crystal & symmetry & case & theory & remark & reciprocal of the direction-averaged inverse hole effective mass [m_e] \\
\hline
n-decane (C$_{10}$H$_{22}$) & - & 1 GPa & HSE06+D3 & doubtful & 2.274 \\
Bi$_2$O$_5$S & P1 & 5 GPa & vdW-DF-cx & - & 1.133 \\